Calculated properties

Si dangling bond back-bonded to three Si atoms near the HfO2/Si(001) interface, 0.6 Å into the Si from interface 1, the upper (001) face of Si against HfO2, total charge 0, reaction: Si-H + HF → Si-F + H2
functional: r2SCAN + harmonic transition-state theory
remark: one path at one site in one model; only H's modes are counted, with one too many at the saddle; no tunnelling; not checked against measurements
hydrogen-to-deuterium isotope effect on the forward reaction rate at 125 °C: 1.5
hydrogen-to-deuterium isotope effect on the forward reaction rate at 400 °C: 1.2
hydrogen/deuterium rate ratio of the back reaction at 125 °C: 1.1
hydrogen/deuterium rate ratio of the back reaction at 400 °C: 1.1

a regular Si-N bond near the interface of nitrided SiO2 on the polar faces of 4H-SiC, 1.2 Å into the 4H-SiC from interface 2, the C face, (000-1), of 4H-SiC against nitrided SiO2, total charge 0, reaction: among the atoms of Si-N + H2O, a step that breaks O-H and forms N-H and Si-O
functional: r2SCAN + harmonic transition-state theory
remark: one path at one site in one model; a more direct path may be much lower; only H's modes are counted; no tunnelling; not checked against measurements
hydrogen-to-deuterium isotope effect on the forward reaction rate at 125 °C: 3.9
hydrogen-to-deuterium isotope effect on the forward reaction rate at 400 °C: 2.4
hydrogen/deuterium rate ratio of the back reaction at 125 °C: 3.7
hydrogen/deuterium rate ratio of the back reaction at 400 °C: 2.3